compound & space group & functional & unit-cell parameter a [Å] & cell parameter along the b axis [Å] & c lattice constant [Å] \\
\hline
Sr5Tl3 & Fmmm, orthorhombic & r²SCAN & 12.47 & 12.48 & 16.17 \\